DFT results

Formula; Space group; Case; Functional; Remark; Result
Pt3Cu; -; (110) film, about 10 Å thick ({100} on the underlying cubic axes); PBEsol; -; electronic DOS in a window of about ±0.2 eV centered on the Fermi energy 1.385 states/eV per atom
orthorhombic Al6PAs5; C222, #21; neutral v_Al center (next to 4 As), periodic cell with 48 atoms; HSE06; -; "calculated maximum bandgap in the neighbourhood of the Fermi energy 0.967 eV; calculated E_LUMO − E_HOMO 0.706 eV; total magnetization of the cell 3 μ_B; largest single-site spin moment (m_max) 0.352 μ_B"
ordered WS1.4Se0.6; -; Te_S center (site 3 of 7) in a sheet, 1 out of 14; r2SCAN; doubtful; VBM depth below vacuum 5.65 eV
Zr5Ir3; P63/mcm; Hf substituting for Zr (8-fold site), 1 in 20; r2SCAN+SOC; -; substitutional energy -0.10 eV